First-principles data

* α-quartz silica: GGA-PBE electron effective mass m* 0.57 m_e; vs observed: SiO2 (amorphous): electron mass 0.5 m_e (film, tunnelling effective mass, thermally grown thin oxide, Fowler-Nordheim tunnelling)
* CaCH2O3Cl [C2/m]: r²SCAN (remark: doubtful) electron effective mass m* 3.64 m_e
* rhombohedral SbI3 [R-3]: r2SCAN+D3(BJ) (remark: doubtful) electron effective mass m* 0.67 m_e
* KH2PO3S [Cm, no. 8], under biaxial strain of +3% in the (100) plane: GGA-PBEsol electron effective mass m* 0.45 m_e